First-principles data

## La2PdAgGe2(11-20) surface (P-6m2, #187), 6.6 Å thick layer
HISS results
calculated energy band gap: 0.00 eV

## Pt2Ni3Al5(1 0 1) surface (P4/mmm, #123), 11.6 Å thick layer
r2SCAN results
calculated energy band gap: 0.00 eV

## NiSn4(1 0 0) surface (P4/nbm, #125), 6.3 Å thick layer
HSE06 results
calculated energy band gap: 0.00 eV

## Ca3Hf2TaN6 (C2/m), (100) surface, 6.9 Å film
HSE06 results
calculated energy band gap: 0.00 eV